Task: estimate the r²SCAN result for SrPdCu<sub>2</sub>Ga<sub>4</sub> (space group R-3m).
Answer: bulk modulus B 76 GPa

Task: estimate the r²SCAN result for La2PdP2 (space group P63/mmc).
Answer: bulk modulus B 94 GPa

Q: What does r²SCAN give for YFe<sub>4</sub>Si (space group Cmmm)?
A: The bulk modulus B is 128 GPa.

Q: What does r2SCAN+rVV10 give for Nd<sub>2</sub>Te<sub>5</sub> (space group Cmcm)?
A: The bulk modulus B is 48 GPa.

Q: What does r2SCAN+U give for Ba<sub>3</sub>Cr(BO<sub>3</sub>)<sub>3</sub> (space group R-3)?
A: The bulk modulus B is 95 GPa.

Q: What does r²SCAN give for Li<sub>2</sub>TaO<sub>3</sub> (space group Immm)?
A: The bulk modulus B is 157 GPa.

Task: estimate the r²SCAN result for Ba3Sr8Ca (space group P-31m).
Answer: bulk modulus B 11 GPa

Task: estimate the r²SCAN result for Sr<sub>2</sub>Rh<sub>3</sub>IrGe<sub>4</sub> (space group P-4m2).
Answer: bulk modulus B 94 GPa

Q: What does r2SCAN+rVV10 give for C6H4Cl2CuN2S (space group P21/m)?
A: The bulk modulus B is 21 GPa.

Task: estimate the r2SCAN+rVV10 result for Sr<sub>5</sub>Au<sub>2</sub>Bi<sub>5</sub> (space group C2/m).
Answer: bulk modulus B 40 GPa

Task: estimate the r²SCAN result for Bi<sub>2</sub>CdO<sub>4</sub> (space group I4<sub>1</sub>/amd).
Answer: bulk modulus B 34 GPa

Q: What does r2SCAN+U give for GdTi<sub>2</sub>O<sub>5</sub> (space group Pbam)?
A: The bulk modulus B is 158 GPa.